Calculated properties

* Pb4SSe2Te (Pmmm, No. 47): r²SCAN volume per atom 29.9 Å^3/atom